Calculations on a F atom occupying a Sb lattice site in AlSb with DD-RSH-CAM yield a nearest-neighbour distance d_NN of F (neighbour: Al), charge +2 of 1.91 Å, a magnitude of the F displacement from its lattice site for defect charge +2 of 1.12 Å, a nearest-neighbour distance d_NN of F (neighbour: Al), charge 0 of 1.89 Å, a magnitude of the F displacement from its lattice site for defect charge 0 of 1.37 Å, a nearest-neighbour distance d_NN of F (neighbour: Al), charge -2 of 1.79 Å and a magnitude of the F displacement from its lattice site for defect charge -2 of 1.33 Å.
Calculations on a F atom occupying an As lattice site in CuAu-ordered Ga0.5Al0.5As (chemically ordered alloy) with r²SCAN yield a nearest-neighbour distance d_NN of F (neighbour: Al), charge +2 of 1.89 Å, a magnitude of the F displacement from its lattice site for defect charge +2 of 0.93 Å, a nearest-neighbour distance d_NN of F (neighbour: Al), charge 0 of 1.87 Å, a magnitude of the F displacement from its lattice site for defect charge 0 of 1.29 Å, a nearest-neighbour distance d_NN of F (neighbour: Al), charge -2 of 1.77 Å and a magnitude of the F displacement from its lattice site for defect charge -2 of 1.39 Å.